Formula & Space group & Case & Theory & Remark & Substitution energy [eV] \\
\hline
WTa$_2$Se$_2$Te$_4$ & P3m1 & Br-on-Se substitution (Br$_{Se}$) (site 1 of 2), 1 of 8 replaced & r2SCAN+rVV10 & doubtful: the cells may differ in a second way, such as a distortion that only some of them made, so their differences needn't come from the stated change & 0.8 \\